| Formula | Symmetry | Case | Theory | Result |
|---|---|---|---|---|
| ZrWGe2Si2 | Amm2, no. 38 | - | r2SCAN meta-GGA | ρ 8.429 g/cc; mean distance to the closest neighbouring atom 2.733 Å; a-axis length 4.729 Å; lattice constant b 4.743 Å; unit-cell parameter c 8.371 Å; Zr-site bond length averaged over the 10 nearest neighbours 2.757 Å |
| TaNb3C2N2 | Pmm2, no. 25 | -2.25% biaxial strain in the (100) plane | MACE-MPA-0 (machine-learned potential) | E(ε) − E(0) 20.37 meV atom⁻¹; average in-plane stress (tensile positive) -13.37 GPa |